First-principles data

We ran binary-encounter-Bethe (BEB) theory on G0W0 levels//ωB97X-D3(BJ) on gaseous Si(CH2SiMe3)Cl3 (name: trichloro(trimethylsilylmethyl)silane) (remark: not checked against measurements) and found that its k<sub>iz</sub> (Maxwellian, T<sub>e</sub> = 2 eV) is 4.7e-16 m³/s, its k<sub>iz</sub> (Maxwellian, T<sub>e</sub> = 3 eV) is 4.8e-15 m³/s, its k<sub>iz</sub> (Maxwellian, T<sub>e</sub> = 5 eV) is 3.6e-14 m³/s and its k<sub>iz</sub> (Maxwellian, T<sub>e</sub> = 10 eV) is 2e-13 m³/s. When gaseous SiF4(NHMe2) (name: (dimethylamine)tetrafluorosilicon) is calculated with binary-encounter-Bethe (BEB) theory on G0W0 levels//ωB97X-D3(BJ) (remark: not checked against measurements), the k<sub>iz</sub> (Maxwellian, T<sub>e</sub> = 2 eV) is 6.1e-17 m³/s, the k<sub>iz</sub> (Maxwellian, T<sub>e</sub> = 3 eV) is 8.9e-16 m³/s, the k<sub>iz</sub> (Maxwellian, T<sub>e</sub> = 5 eV) is 9.3e-15 m³/s and the k<sub>iz</sub> (Maxwellian, T<sub>e</sub> = 10 eV) is 6.9e-14 m³/s. When gaseous LaBr (name: lanthanum monobromide) is calculated with binary-encounter-Bethe (BEB) theory on G0W0 levels//ωB97X-D3(BJ) (remark: not checked against measurements; a ground state's spin is unsure; spin-contaminated), the k<sub>iz</sub> (Maxwellian, T<sub>e</sub> = 2 eV) is 4.4e-15 m³/s, the k<sub>iz</sub> (Maxwellian, T<sub>e</sub> = 3 eV) is 1.6e-14 m³/s, the k<sub>iz</sub> (Maxwellian, T<sub>e</sub> = 5 eV) is 5.3e-14 m³/s and the k<sub>iz</sub> (Maxwellian, T<sub>e</sub> = 10 eV) is 1.6e-13 m³/s. When gaseous GeCl2(PH3) (name: dichloro(phosphine)germanium) is calculated with binary-encounter-Bethe (BEB) theory on G0W0 levels//ωB97X-D3(BJ) (remark: not checked against measurements), the k<sub>iz</sub> (Maxwellian, T<sub>e</sub> = 2 eV) is 5.7e-16 m³/s, the k<sub>iz</sub> (Maxwellian, T<sub>e</sub> = 3 eV) is 4.4e-15 m³/s, the k<sub>iz</sub> (Maxwellian, T<sub>e</sub> = 5 eV) is 2.7e-14 m³/s and the k<sub>iz</sub> (Maxwellian, T<sub>e</sub> = 10 eV) is 1.3e-13 m³/s. When gaseous TaF5(OMe2) (name: (dimethyl ether)pentafluorotantalum) is calculated with binary-encounter-Bethe (BEB) theory on G0W0 levels//ωB97X-D3(BJ) (remark: not checked against measurements), the k<sub>iz</sub> (Maxwellian, T<sub>e</sub> = 2 eV) is 6.6e-17 m³/s, the k<sub>iz</sub> (Maxwellian, T<sub>e</sub> = 3 eV) is 1e-15 m³/s, the k<sub>iz</sub> (Maxwellian, T<sub>e</sub> = 5 eV) is 1.1e-14 m³/s and the k<sub>iz</sub> (Maxwellian, T<sub>e</sub> = 10 eV) is 7.8e-14 m³/s. We ran binary-encounter-Bethe (BEB) theory on G0W0 levels//ωB97X-D3(BJ) on gaseous Te(OH)(OtBu) (name: (tert-butoxo)(hydroxo)tellurium) (remark: not checked against measurements) and found that its k<sub>iz</sub> (Maxwellian, T<sub>e</sub> = 2 eV) is 8e-16 m³/s, its k<sub>iz</sub> (Maxwellian, T<sub>e</sub> = 3 eV) is 5.3e-15 m³/s, its k<sub>iz</sub> (Maxwellian, T<sub>e</sub> = 5 eV) is 3e-14 m³/s and its k<sub>iz</sub> (Maxwellian, T<sub>e</sub> = 10 eV) is 1.5e-13 m³/s. We ran binary-encounter-Bethe (BEB) theory on G0W0 levels//ωB97X-D3(BJ) on gaseous BMeBr2 (name: dibromo(methyl)borane) (remark: not checked against measurements) and found that its k<sub>iz</sub> (Maxwellian, T<sub>e</sub> = 2 eV) is 3.3e-16 m³/s, its k<sub>iz</sub> (Maxwellian, T<sub>e</sub> = 3 eV) is 3e-15 m³/s, its k<sub>iz</sub> (Maxwellian, T<sub>e</sub> = 5 eV) is 2e-14 m³/s and its k<sub>iz</sub> (Maxwellian, T<sub>e</sub> = 10 eV) is 1e-13 m³/s. We ran binary-encounter-Bethe (BEB) theory on G0W0 levels//ωB97X-D3(BJ) on gaseous MoCp2(OH)2 (name: bis(cyclopentadienyl)dihydroxomolybdenum) (remark: not checked against measurements) and found that its k<sub>iz</sub> (Maxwellian, T<sub>e</sub> = 2 eV) is 2.1e-15 m³/s, its k<sub>iz</sub> (Maxwellian, T<sub>e</sub> = 3 eV) is 1.2e-14 m³/s, its k<sub>iz</sub> (Maxwellian, T<sub>e</sub> = 5 eV) is 6e-14 m³/s and its k<sub>iz</sub> (Maxwellian, T<sub>e</sub> = 10 eV) is 2.7e-13 m³/s. We ran binary-encounter-Bethe (BEB) theory on G0W0 levels//ωB97X-D3(BJ) on gaseous GaMe2(NHtBu) (name: (tert-butylamido)dimethylgallium) (remark: not checked against measurements) and found that its k<sub>iz</sub> (Maxwellian, T<sub>e</sub> = 2 eV) is 6.1e-16 m³/s, its k<sub>iz</sub> (Maxwellian, T<sub>e</sub> = 3 eV) is 4.9e-15 m³/s, its k<sub>iz</sub> (Maxwellian, T<sub>e</sub> = 5 eV) is 3.2e-14 m³/s and its k<sub>iz</sub> (Maxwellian, T<sub>e</sub> = 10 eV) is 1.7e-13 m³/s. We ran binary-encounter-Bethe (BEB) theory on G0W0 levels//ωB97X-D3(BJ) on gaseous MnCp(NH2) (name: amido(cyclopentadienyl)manganese) (remark: not checked against measurements) and found that its k<sub>iz</sub> (Maxwellian, T<sub>e</sub> = 2 eV) is 8.9e-16 m³/s, its k<sub>iz</sub> (Maxwellian, T<sub>e</sub> = 3 eV) is 5.6e-15 m³/s, its k<sub>iz</sub> (Maxwellian, T<sub>e</sub> = 5 eV) is 3e-14 m³/s and its k<sub>iz</sub> (Maxwellian, T<sub>e</sub> = 10 eV) is 1.4e-13 m³/s. When gaseous Ru(dmbd) (name: (2,3-dimethylbutadiene)ruthenium) is calculated with binary-encounter-Bethe (BEB) theory on G0W0 levels//ωB97X-D3(BJ) (remark: not checked against measurements), the k<sub>iz</sub> (Maxwellian, T<sub>e</sub> = 2 eV) is 2.8e-15 m³/s, the k<sub>iz</sub> (Maxwellian, T<sub>e</sub> = 3 eV) is 1.3e-14 m³/s, the k<sub>iz</sub> (Maxwellian, T<sub>e</sub> = 5 eV) is 5.8e-14 m³/s and the k<sub>iz</sub> (Maxwellian, T<sub>e</sub> = 10 eV) is 2.3e-13 m³/s. When gaseous PH2Cl (name: chlorophosphine) is calculated with binary-encounter-Bethe (BEB) theory on G0W0 levels//ωB97X-D3(BJ) (remark: not checked against measurements), the k<sub>iz</sub> (Maxwellian, T<sub>e</sub> = 2 eV) is 2e-16 m³/s, the k<sub>iz</sub> (Maxwellian, T<sub>e</sub> = 3 eV) is 1.7e-15 m³/s, the k<sub>iz</sub> (Maxwellian, T<sub>e</sub> = 5 eV) is 1.2e-14 m³/s and the k<sub>iz</sub> (Maxwellian, T<sub>e</sub> = 10 eV) is 6e-14 m³/s. When gaseous ZrCl3(NHMe) (name: trichloro(methylamido)zirconium) is calculated with binary-encounter-Bethe (BEB) theory on G0W0 levels//ωB97X-D3(BJ) (remark: not checked against measurements), the k<sub>iz</sub> (Maxwellian, T<sub>e</sub> = 2 eV) is 3.9e-16 m³/s, the k<sub>iz</sub> (Maxwellian, T<sub>e</sub> = 3 eV) is 3.7e-15 m³/s, the k<sub>iz</sub> (Maxwellian, T<sub>e</sub> = 5 eV) is 2.6e-14 m³/s and the k<sub>iz</sub> (Maxwellian, T<sub>e</sub> = 10 eV) is 1.4e-13 m³/s. We ran binary-encounter-Bethe (BEB) theory on Hartree-Fock orbitals with an ωB97M-V threshold on gaseous GaH2(hmds) (name: (bis(trimethylsilyl)amido)dihydridogallium) (remark: not checked against measurements) and found that its k<sub>iz</sub> (Maxwellian, T<sub>e</sub> = 2 eV) is 5.6e-16 m³/s, its k<sub>iz</sub> (Maxwellian, T<sub>e</sub> = 3 eV) is 4.9e-15 m³/s, its k<sub>iz</sub> (Maxwellian, T<sub>e</sub> = 5 eV) is 3.5e-14 m³/s and its k<sub>iz</sub> (Maxwellian, T<sub>e</sub> = 10 eV) is 1.9e-13 m³/s. When gaseous H2CS (name: thioformaldehyde) is calculated with binary-encounter-Bethe (BEB) theory on G0W0 levels//ωB97X-D3(BJ) (remark: not checked against measurements), the k<sub>iz</sub> (Maxwellian, T<sub>e</sub> = 2 eV) is 2.7e-16 m³/s, the k<sub>iz</sub> (Maxwellian, T<sub>e</sub> = 3 eV) is 1.9e-15 m³/s, the k<sub>iz</sub> (Maxwellian, T<sub>e</sub> = 5 eV) is 1.1e-14 m³/s and the k<sub>iz</sub> (Maxwellian, T<sub>e</sub> = 10 eV) is 5.2e-14 m³/s. We ran binary-encounter-Bethe (BEB) theory on G0W0 levels//ωB97X-D3(BJ) on gaseous MgCl(NEtMe) (name: chloro(ethylmethylamido)magnesium) (remark: not checked against measurements) and found that its k<sub>iz</sub> (Maxwellian, T<sub>e</sub> = 2 eV) is 6.6e-16 m³/s, its k<sub>iz</sub> (Maxwellian, T<sub>e</sub> = 3 eV) is 4.6e-15 m³/s, its k<sub>iz</sub> (Maxwellian, T<sub>e</sub> = 5 eV) is 2.7e-14 m³/s and its k<sub>iz</sub> (Maxwellian, T<sub>e</sub> = 10 eV) is 1.3e-13 m³/s. We ran binary-encounter-Bethe (BEB) theory on G0W0 levels//ωB97X-D3(BJ) on gaseous Ru(PF3)5 (name: pentakis(trifluorophosphine)ruthenium) (remark: not checked against measurements) and found that its k<sub>iz</sub> (Maxwellian, T<sub>e</sub> = 2 eV) is 4.5e-16 m³/s, its k<sub>iz</sub> (Maxwellian, T<sub>e</sub> = 3 eV) is 3.6e-15 m³/s, its k<sub>iz</sub> (Maxwellian, T<sub>e</sub> = 5 eV) is 2.6e-14 m³/s and its k<sub>iz</sub> (Maxwellian, T<sub>e</sub> = 10 eV) is 1.6e-13 m³/s. We ran binary-encounter-Bethe (BEB) theory on G0W0 levels//ωB97X-D3(BJ) on gaseous SbCl2(NEtMe) (name: dichloro(ethylmethylamido)antimony) (remark: not checked against measurements) and found that its k<sub>iz</sub> (Maxwellian, T<sub>e</sub> = 2 eV) is 5.9e-16 m³/s, its k<sub>iz</sub> (Maxwellian, T<sub>e</sub> = 3 eV) is 4.8e-15 m³/s, its k<sub>iz</sub> (Maxwellian, T<sub>e</sub> = 5 eV) is 3.2e-14 m³/s and its k<sub>iz</sub> (Maxwellian, T<sub>e</sub> = 10 eV) is 1.6e-13 m³/s. We ran binary-encounter-Bethe (BEB) theory on Hartree-Fock orbitals with an ωB97M-V threshold on gaseous Rh(hfac)(CO) (name: carbonyl(hexafluoroacetylacetonato)rhodium) (remark: not checked against measurements) and found that its k<sub>iz</sub> (Maxwellian, T<sub>e</sub> = 2 eV) is 3.4e-16 m³/s, its k<sub>iz</sub> (Maxwellian, T<sub>e</sub> = 3 eV) is 2.6e-15 m³/s and its k<sub>iz</sub> (Maxwellian, T<sub>e</sub> = 5 eV) is 1.8e-14 m³/s. When gaseous Co(SiCl3)(CO)4 (name: tetracarbonyl(trichlorosilyl)cobalt) is calculated with binary-encounter-Bethe (BEB) theory on G0W0 levels//ωB97X-D3(BJ) (remark: not checked against measurements), the k<sub>iz</sub> (Maxwellian, T<sub>e</sub> = 2 eV) is 4.5e-16 m³/s, the k<sub>iz</sub> (Maxwellian, T<sub>e</sub> = 3 eV) is 3.9e-15 m³/s, the k<sub>iz</sub> (Maxwellian, T<sub>e</sub> = 5 eV) is 2.8e-14 m³/s and the k<sub>iz</sub> (Maxwellian, T<sub>e</sub> = 10 eV) is 1.6e-13 m³/s. We ran binary-encounter-Bethe (BEB) theory on Hartree-Fock orbitals with an ωB97M-V threshold on gaseous Ru(vtms)(CO)3 (name: tricarbonyl(vinyltrimethylsilane)ruthenium) (remark: not checked against measurements) and found that its k<sub>iz</sub> (Maxwellian, T<sub>e</sub> = 2 eV) is 8.2e-16 m³/s, its k<sub>iz</sub> (Maxwellian, T<sub>e</sub> = 3 eV) is 5.6e-15 m³/s, its k<sub>iz</sub> (Maxwellian, T<sub>e</sub> = 5 eV) is 3.4e-14 m³/s and its k<sub>iz</sub> (Maxwellian, T<sub>e</sub> = 10 eV) is 1.8e-13 m³/s. We ran binary-encounter-Bethe (BEB) theory on G0W0 levels//ωB97X-D3(BJ) on gaseous MoCl(OH) (name: chloro(hydroxo)molybdenum) (remark: not checked against measurements) and found that its k<sub>iz</sub> (Maxwellian, T<sub>e</sub> = 2 eV) is 5.2e-16 m³/s, its k<sub>iz</sub> (Maxwellian, T<sub>e</sub> = 3 eV) is 3.6e-15 m³/s, its k<sub>iz</sub> (Maxwellian, T<sub>e</sub> = 5 eV) is 2e-14 m³/s and its k<sub>iz</sub> (Maxwellian, T<sub>e</sub> = 10 eV) is 9.1e-14 m³/s. We ran binary-encounter-Bethe (BEB) theory on G0W0 levels//ωB97X-D3(BJ) on gaseous V(SiMe3)Cl3 (name: trichloro(trimethylsilyl)vanadium) (remark: not checked against measurements) and found that its k<sub>iz</sub> (Maxwellian, T<sub>e</sub> = 2 eV) is 5.8e-16 m³/s, its k<sub>iz</sub> (Maxwellian, T<sub>e</sub> = 3 eV) is 5.2e-15 m³/s, its k<sub>iz</sub> (Maxwellian, T<sub>e</sub> = 5 eV) is 3.6e-14 m³/s and its k<sub>iz</sub> (Maxwellian, T<sub>e</sub> = 10 eV) is 1.9e-13 m³/s. When gaseous SbCl3(PH3) (name: trichloro(phosphine)antimony) is calculated with binary-encounter-Bethe (BEB) theory on G0W0 levels//ωB97X-D3(BJ) (remark: not checked against measurements), the k<sub>iz</sub> (Maxwellian, T<sub>e</sub> = 2 eV) is 5.2e-16 m³/s, the k<sub>iz</sub> (Maxwellian, T<sub>e</sub> = 3 eV) is 4.6e-15 m³/s, the k<sub>iz</sub> (Maxwellian, T<sub>e</sub> = 5 eV) is 3e-14 m³/s and the k<sub>iz</sub> (Maxwellian, T<sub>e</sub> = 10 eV) is 1.5e-13 m³/s. We ran binary-encounter-Bethe (BEB) theory on G0W0 levels//ωB97X-D3(BJ) on gaseous Ni(acac)2 (name: bis(acetylacetonato)nickel) (remark: not checked against measurements; a ground state's spin is unsure; spin-contaminated) and found that its k<sub>iz</sub> (Maxwellian, T<sub>e</sub> = 2 eV) is 9.7e-16 m³/s, its k<sub>iz</sub> (Maxwellian, T<sub>e</sub> = 3 eV) is 7.1e-15 m³/s, its k<sub>iz</sub> (Maxwellian, T<sub>e</sub> = 5 eV) is 4.4e-14 m³/s and its k<sub>iz</sub> (Maxwellian, T<sub>e</sub> = 10 eV) is 2.3e-13 m³/s. We ran binary-encounter-Bethe (BEB) theory on G0W0 levels//ωB97X-D3(BJ) on gaseous Si(NMe2)(OMe) (name: (dimethylamido)(methoxo)silicon) (remark: not checked against measurements) and found that its k<sub>iz</sub> (Maxwellian, T<sub>e</sub> = 2 eV) is 5.9e-16 m³/s, its k<sub>iz</sub> (Maxwellian, T<sub>e</sub> = 3 eV) is 4.1e-15 m³/s, its k<sub>iz</sub> (Maxwellian, T<sub>e</sub> = 5 eV) is 2.4e-14 m³/s and its k<sub>iz</sub> (Maxwellian, T<sub>e</sub> = 10 eV) is 1.2e-13 m³/s. When gaseous SiCl2(PH3) (name: dichloro(phosphine)silicon) is calculated with binary-encounter-Bethe (BEB) theory on G0W0 levels//ωB97X-D3(BJ) (remark: not checked against measurements), the k<sub>iz</sub> (Maxwellian, T<sub>e</sub> = 2 eV) is 6.5e-16 m³/s, the k<sub>iz</sub> (Maxwellian, T<sub>e</sub> = 3 eV) is 4.7e-15 m³/s, the k<sub>iz</sub> (Maxwellian, T<sub>e</sub> = 5 eV) is 2.7e-14 m³/s and the k<sub>iz</sub> (Maxwellian, T<sub>e</sub> = 10 eV) is 1.3e-13 m³/s. When gaseous Hf(NMe2) (name: (dimethylamido)hafnium) is calculated with binary-encounter-Bethe (BEB) theory on G0W0 levels//ωB97X-D3(BJ) (remark: not checked against measurements), the k<sub>iz</sub> (Maxwellian, T<sub>e</sub> = 2 eV) is 3.5e-15 m³/s, the k<sub>iz</sub> (Maxwellian, T<sub>e</sub> = 3 eV) is 1.4e-14 m³/s, the k<sub>iz</sub> (Maxwellian, T<sub>e</sub> = 5 eV) is 5e-14 m³/s and the k<sub>iz</sub> (Maxwellian, T<sub>e</sub> = 10 eV) is 1.6e-13 m³/s. We ran binary-encounter-Bethe (BEB) theory on G0W0 levels//ωB97X-D3(BJ) on gaseous AlMe3(AsH3) (name: (arsine)trimethylaluminium) (remark: not checked against measurements) and found that its k<sub>iz</sub> (Maxwellian, T<sub>e</sub> = 2 eV) is 5.7e-16 m³/s, its k<sub>iz</sub> (Maxwellian, T<sub>e</sub> = 3 eV) is 4.6e-15 m³/s, its k<sub>iz</sub> (Maxwellian, T<sub>e</sub> = 5 eV) is 2.9e-14 m³/s and its k<sub>iz</sub> (Maxwellian, T<sub>e</sub> = 10 eV) is 1.5e-13 m³/s. When gaseous CuCl(OH2) (name: aquachlorocopper) is calculated with binary-encounter-Bethe (BEB) theory on G0W0 levels//ωB97X-D3(BJ) (remark: not checked against measurements), the k<sub>iz</sub> (Maxwellian, T<sub>e</sub> = 2 eV) is 3.4e-16 m³/s, the k<sub>iz</sub> (Maxwellian, T<sub>e</sub> = 3 eV) is 2.4e-15 m³/s, the k<sub>iz</sub> (Maxwellian, T<sub>e</sub> = 5 eV) is 1.3e-14 m³/s and the k<sub>iz</sub> (Maxwellian, T<sub>e</sub> = 10 eV) is 6.3e-14 m³/s. When gaseous Al(iBu) (name: isobutylaluminium) is calculated with binary-encounter-Bethe (BEB) theory on G0W0 levels//ωB97X-D3(BJ) (remark: not checked against measurements), the k<sub>iz</sub> (Maxwellian, T<sub>e</sub> = 2 eV) is 1.1e-15 m³/s, the k<sub>iz</sub> (Maxwellian, T<sub>e</sub> = 3 eV) is 5.9e-15 m³/s, the k<sub>iz</sub> (Maxwellian, T<sub>e</sub> = 5 eV) is 3e-14 m³/s and the k<sub>iz</sub> (Maxwellian, T<sub>e</sub> = 10 eV) is 1.3e-13 m³/s. When gaseous Pd(MeCp)(allyl) (name: (allyl)(methylcyclopentadienyl)palladium) is calculated with binary-encounter-Bethe (BEB) theory on G0W0 levels//ωB97X-D3(BJ) (remark: not checked against measurements), the k<sub>iz</sub> (Maxwellian, T<sub>e</sub> = 2 eV) is 1.8e-15 m³/s, the k<sub>iz</sub> (Maxwellian, T<sub>e</sub> = 3 eV) is 1e-14 m³/s, the k<sub>iz</sub> (Maxwellian, T<sub>e</sub> = 5 eV) is 5.3e-14 m³/s and the k<sub>iz</sub> (Maxwellian, T<sub>e</sub> = 10 eV) is 2.4e-13 m³/s.